* low quartz (SiO$_2$), Ir atom occupying a Si lattice site, charge +1, atom: Si with 4 O at 1.59 to 1.69 Å, 3.2 Å from the defect: PBEsol ΔSCF on r2SCAN geometries (remark: such values missed their lab check; the frozen core may make Si's shifts 10 to 20% too large) E$_B$(Si 2p) − E$_B$(Si 2p, perfect crystal) 0.98 eV
* the gas-phase ligand exchange Si(CH3)4 + Si2H6 → SiH(CH3)3 + CH3SiH2SiH3: ωB97X-D3(BJ) entropy of the singlet transition state relative to the separated reactants at 298 K and 1 bar -155.2 J/(mol K), ΔZPE‡ (singlet, relative to separated reactants) 8.8 kJ mol⁻¹
* H/ML-MoS$_2$ at 2.9 H per nm², removal of one surface atom as H2S(g), 1.40 nm² cell: rev-vdW-DF2//r2SCAN+rVV10 (remark: not checked against measurements; an upper bound) ΔE$_{removal}$ at the most favorable site found, with any ligands drawn from the surface -2.01 eV
* gas-phase dissociation SiBr(NMe2) → Si(NMe2) + Br: r2SCAN-D4//ωB97X-D3(BJ) (remark: not checked against measurements) bond dissociation energy at 0 K 3.80 eV
* clean tungsten (110) surface, NH3 adsorbed on a full inhibitor layer of acetic acid (bound by AcOH → C2H3O2* + ½ H2; 7.4 per nm²), 1.48 nm² cell: r2SCAN+rVV10 change in the cell's dipole moment on adsorption (positive if its positive end points outward) 0.20 e Å, Δφ on adsorption -0.25 eV, zero-point energy correction to the adsorption energy 0.04 eV, molar entropy of adsorption (harmonic) at 250 °C and 1 bar -93 J/(mol K)
* clean TiN(100), reaction [C4H7O]* + Ru(chd)(CO)3 → [C4H7O]Ru(chd)(CO)2* + CO (Ru(chd)(CO)3 = tricarbonyl(1,3-cyclohexadiene)ruthenium) at a full inhibitor layer of butanal (bound by butanal → C4H7O* + ½ H2; 5.6 per nm²), less one molecule per cell,, 1.78 nm² cell: rev-vdW-DF2//r2SCAN+rVV10 (remark: not checked against measurements; its electronic state is in doubt) activation barrier relative to the adsorbed state 2.76 eV
* amorphous oxide with a metal composition of In:Ga:Zn = 3:1:1, H atom (of a hydroxyl; nearest O at 0.983 and 1.73 Å; its O has In at 2.07 Å (which has 5 O), In at 2.26 Å (7 O)) at interstitial H (charge -1; as a hydroxyl; nearest metals In at 2.4 Å, In at 2.5 Å, In at 2.9 Å, Ga at 2.9 Å and Ga at 3.3 Å): LAK on r2SCAN geometries (remark: such values missed their lab check, which had only other elements; a learned potential made the glass; metals trap two of the electrons, and in HSE06 such forms are almost never as stable as charge +1) ²H NMR quadrupolar coupling parameter C_Q 0.238 MHz, EFG tensor asymmetry 0.11
* SiHOC(CH$_3$)(CHC(CH$_3$)(O)) adsorbed on the Cu(111) surface: rev-vdW-DF2 shortest O–Cu bond length between adsorbate and surface 2.09 Å, shortest Si–Cu bond length between adsorbate and surface 2.31 Å, longest carbon-carbon bond length in the adsorbate 1.50 Å, longest carbon-oxygen bond length in the adsorbate 1.34 Å, r(O–Si) within the adsorbate 1.72 Å, r(Si–H) within the adsorbate 1.50 Å
* monoclinic InGaZnO$_4$ (P2/m, no. 10), Zn-on-In antisite, Ga and Zn ordered in rows, charge -1, on the In site with 6 O at 2.15 to 2.21 Å, atom: In with 6 O at 2.16 to 2.24 Å, 3.2 Å from the defect: r2SCAN ground-state Bader charge of In 1.94 e, In Bader charge variation ΔQ with respect to the perfect lattice 0.00 e
* Zn substituting for one Si atom in the outermost atomic layer of Si-terminated IrSi(011), axes b < a < c: BEEF-vdW on rescaled rev-vdW-DF2 geometries (remark: the same calculation in rev-vdW-DF2 missed its lab check on pure metals) substitution energy of Zn for Si relative to bulk Zn and bulk Si 0.74 eV, ΔE$_{seg}$ (this site minus the equivalent site at 4.5 Å depth) -0.94 eV
* MgO: PBEsol (partly with r2SCAN force constants) + Boltzmann transport (3- and 4-phonon and isotope scattering) (remark: not checked against measurements) phonon thermal conductivity at 300 K with mean free paths limited to 20 nm by boundary scattering 20.0 W/(m K), phonon thermal conductivity at 300 K with mean free paths limited to 100 nm by boundary scattering 33.5 W/(m K), phonon thermal conductivity at 300 K with mean free paths limited to 1000 nm by boundary scattering 45.4 W/(m K)
* GaAs, O atom occupying an As lattice site complexed with an O atom occupying an As lattice site, in its lowest form at each charge: HSE06 change in defect formation energy at -1.5% volumetric strain under hydrostatic deformation, charge state +2, Fermi level at the VBM -166 meV, change in defect formation energy at +1.5% volumetric strain under hydrostatic deformation, charge state +2, Fermi level at the VBM 153 meV, ΔE$_f$ at -2% biaxial strain in the (001) plane, lowest-energy defect orientation, q = +2, E$_F$ = E$_{VBM}$ -151 meV, ΔE$_f$ at +2% biaxial strain in the (001) plane, lowest-energy defect orientation, q = +2, E$_F$ = E$_{VBM}$ 450 meV, strain-induced shift in formation energy for the lowest-energy defect orientation, uniaxial stress along [110], -1% strain, q = +2, E$_F$ = E$_{VBM}$ -23 meV, strain-induced shift in formation energy for the lowest-energy defect orientation, uniaxial stress along [110], +1% strain, q = +2, E$_F$ = E$_{VBM}$ 28 meV